Calculated properties

## [Cu(NH3)(H2O)2]+ in water, distorted T-shaped, singlet
ωB97M-V/SMD//B3LYP-D4 with no outer waters results
Cu–NH3 Wiberg bond index: 0.27
min. Cu–O(aqua) Wiberg bond order (WBO): 0.06
Cu–H₂O Wiberg bond order (highest value): 0.17